Simulation summary

Crystal & Space group & Case & Theory & Remark & Isotropic ²⁷Al hyperfine coupling a [MHz] & Axial ²⁷Al hyperfine coupling b (A∥ = a + 2b) [MHz] \\
\hline
α-Al2O3 & R-3c & F on O's site next to a vacancy of Al, charge -1, spin 1/2, about C1 symmetry, nucleus: Al with 6 O at 1.83 to 1.99 Å, 1.93 Å from the atom with the most spin & r²SCAN on HSE06 geometries & the isotropic part lacks core polarization & -20.4 & 1.02 \\
2H-aluminium nitride & - & phosphorus incorporated on the aluminum sublattice (P$_\text{Al}$), charge -3, spin 1/2, about C1 symmetry, nucleus: Al with 4 N at 1.86 to 1.96 Å and 1 P at 2.43 Å, 2.43 Å from the atom with the most spin & HSE06 & this charge is never the stable one; the isotropic part lacks core polarization & 29.1 & 9.00 \\